Calculated properties

Crystal & Symmetry & System & Functional & Result \\
\hline
MgInAlO4 & R3m & - & vdW-DF-cx & frequency of the lowest Γ-point optical mode (negative values denote imaginary frequencies) 113.2 cm⁻¹ \\
Zn3GaAlS6 & R3m & - & PET-OMAD-S+D3(BJ) (machine-learned potential) & frequency of the lowest Γ-point optical mode (negative values denote imaginary frequencies) 40.65 cm⁻¹ \\
HfZrSnC & #186 & - & MACE-MPA-0 (machine-learned potential) & frequency of the lowest Γ-point optical mode (negative values denote imaginary frequencies) 60.66 cm⁻¹ \\
MgCrO$_4$ & #14 & on the lattice of MgMoO4 & DFT-r2SCAN & frequency of the lowest Γ-point optical mode (negative values denote imaginary frequencies) 43.00 cm⁻¹ \\
Pt$_8$Ga & #139 & - & PET-OMat-S (machine-learned potential) & frequency of the lowest Γ-point optical mode (negative values denote imaginary frequencies) 80.29 cm⁻¹ \\
Au5Ag & P4/mmm & on the lattice of Au5Cu & DFT-PBEsol & frequency of the lowest Γ-point optical mode (negative values denote imaginary frequencies) 49.35 cm⁻¹ \\
ZrPt2Ni & P4/mmm & - & DFT (LDA) & frequency of the lowest Γ-point optical mode (negative values denote imaginary frequencies) 105.7 cm⁻¹ \\
TiNbSi$_4$C$_6$ & #25 & - & DFT-PBEsol & frequency of the lowest Γ-point optical mode (negative values denote imaginary frequencies) 98.57 cm⁻¹ \\
BaTe & #194 & - & DFT-r2SCAN & frequency of the lowest Γ-point optical mode (negative values denote imaginary frequencies) 64.86 cm⁻¹; orientation-averaged phonon thermal conductivity at room temperature 3.927 W/(m K); in-plane (⊥ c) lattice thermal conductivity at room temperature 3.378 W/(m K); lattice thermal conductivity κ$_L$ along c at room temperature 5.026 W/(m K); κ$_l$,avg (300 K, no isotope scattering) 3.997 W/(m K) \\
Sb$_4$S$_5$ & #4 & at 2 GPa & rVV10 & frequency of the lowest Γ-point optical mode (negative values denote imaginary frequencies) 29.37 cm⁻¹ \\
TaVIr$_2$O$_8$ & #71 & -1% biaxial strain in the (001) plane & DFT-PBEsol & frequency of the lowest Γ-point optical mode (negative values denote imaginary frequencies) 46.80 cm⁻¹ \\
CsCaI3 & Cmcm & on the lattice of CsPbI3 & PET-OMat-S (machine-learned potential) & frequency of the lowest Γ-point optical mode (negative values denote imaginary frequencies) 25.76 cm⁻¹ \\
NbS & #187 & +2% biaxial strain in the (10-10) plane & SevenNet-0 (machine-learned potential) & frequency of the lowest Γ-point optical mode (negative values denote imaginary frequencies) 188.2 cm⁻¹ \\
TaNiCuAl & #216 & - & DFT-r2SCAN & frequency of the lowest Γ-point optical mode (negative values denote imaginary frequencies) 146.2 cm⁻¹ \\
WSTe & #160 & - & BEEF-vdW & frequency of the lowest Γ-point optical mode (negative values denote imaginary frequencies) 12.74 cm⁻¹ \\
V$_3$Se$_2$ & #139 & - & r2SCAN+rVV10 & frequency of the lowest Γ-point optical mode (negative values denote imaginary frequencies) 56.95 cm⁻¹ \\